Calculated properties

compound; space group; system; theory; remark; result; measured
ordered In0.5Al0.5P0.75Sb0.25; R3m; -; HSE06; -; bulk modulus 69 GPa; -
YAlV2O8; I-4; -; TASK; doubtful; hole mass (harmonic mean over directions) 1.839 m_e; -
TiRh2Al3; P4/mmm; -; rSCAN; -; energy of formation -0.91 eV per atom; -
BaCu2O2; I41/amd; at 6 GPa; r²SCAN; doubtful: the differences between the cells may be largely numerical noise or rounding; lowest optical phonon at the zone centre (negative if imaginary) 46.22 cm⁻¹; -
InScRb2Br6; R-3; -; HSEsol+SOC; -; calculated band gap 3.29 eV; -
BiSr2SbO6; R-3; -; HSE06; -; volume 14.7 Å³ per atom; -
GaCuIrTi; F-43m; -; r²SCAN; -; "lattice constant a 6.067 Å; density 11.10 g/cm³; mean distance to the nearest neighbour 2.627 Å"; -
Al2GaN3; I-4m2; -3% (001) biaxial strain, out-of-plane dimension fixed; PBEsol; -; "mean distance to the nearest neighbour 1.865 Å; shortest distance from Ga to its first shell of neighbours 1.906 Å; longest distance from Ga to its first shell of neighbours 1.906 Å"; -
SnTiCaBaO6; F-43m; -; HISS; -; highest zone-centre vibration of the computed cell 863.5 cm⁻¹; -
Sc2Se3; P21/m; -; LC-ωPBE; -; calculated band gap 6.17 eV; Sc2Se3 (Fddd): band gap 2.13 eV
YLa2Ag; I-4m2; using the MgLa2Y cell parameters; HSE06; doubtful: the average over energy may be far from the value at the Fermi level itself, and can even change the other way; density of states within about 0.2 eV of the Fermi level 1.431 states/eV per atom; -
ordered Sc0.5Al0.5N; P4/mmm; at 1.5 GPa; vdW-DF3-opt1; -; volume 9.9 Å³ per atom; -
BaLaAuS3; Cmcm; -; r²SCAN; without LO-TO splitting; top optical phonon 276 cm⁻¹; -
LuFCl2; C2/c; -; SCAN0; -; calculated band gap 7.53 eV; -
ordered RbNaSe0.5Te0.5; P4mm; -; RS-DDH; -; calculated band gap 3.48 eV; -
NaIrSe2; R-3m; -; PET-OMAD-S (machine-learned potential); -; "lowest optical phonon at the zone centre (negative if imaginary) 108.1 cm⁻¹; mean lattice thermal conductivity at 300 K 3.602 W/(m K); lattice thermal conductivity across the c axis at 300 K 4.975 W/(m K); lattice thermal conductivity along the c axis at 300 K 0.857 W/(m K); mean lattice thermal conductivity at 300 K with a single isotope of each element 3.638 W/(m K)"; -
BiSbO4; I41/a; -; PBEsol; -; mean electron mass 0.74 electron masses; -
In2NaI3; Immm; (010) in-plane biaxial strain of -3%; r²SCAN; -; "longest distance from Na to its first shell of neighbours 3.456 Å; strain normal to the (010) plane 0.874 %"; -
Al4As3Bi; P-43m; -; evGW@r2SCAN; -; calculated band gap 1.28 eV; -
Al3Au5CuZr3; Imm2; -; HSE06; -; density of states within about 0.4 eV of the Fermi level 0.234 states/eV per atom; -
BiScSr2O6; R-3; using the Ba2ScBiO6 cell parameters; PBEsol; without LO-TO splitting; top optical phonon 635 cm⁻¹; -
FeCo3Mn4; Im-3m; -; PBEsol; -; energy of formation 0.05 eV per atom; -
HZnOF; Pnma; under +4.5% shear between [100] and [010]; r²SCAN; -; "energy relative to the unstrained cell 2.107 meV/atom; shear stress 1.601 GPa"; -
AlZnY2; Amm2; -; HSE12; -; volume 24.4 Å³ per atom; -